DFT results

| Crystal | Symmetry | Functional | Bulk modulus B [GPa] |
|---|---|---|---|
| B2 NdCd | - | DFT (r2SCAN) | 52 |
| HfNb2Sb | Cmcm | DFT (r2SCAN) | 153 |
| Li2FeSiO4 | P21/c | r2SCAN+U | 96 |
| MoFePt4 | C2/m | DFT (r2SCAN) | 260 |
| La4YSc | Cmmm | DFT (r2SCAN) | 28 |
| ZrHTeI | R3m | r2SCAN+rVV10 | 37 |
| HoZrSb | I4/mmm | r2SCAN+rVV10 | 86 |
| Fe5GeB2 | I4/mcm | DFT (r2SCAN) | 196 |
| Mo3Mn | Pm-3n | DFT (r2SCAN) | 224 |
| Mg3Pd4Bi | R-3m | DFT (r2SCAN) | 102 |
| NdPdGa | Pnma | DFT (r2SCAN) | 93 |
| Ni8Ru | I4/mmm | DFT (r2SCAN) | 221 |
| cubic K2MnF6 | - | r2SCAN+U | 24 |
| RhAs | Pnma | DFT (r2SCAN) | 172 |
| ScZrCu | Fmmm | DFT (r2SCAN) | 93 |
| Ho5In3 | I4/mcm | DFT (r2SCAN) | 59 |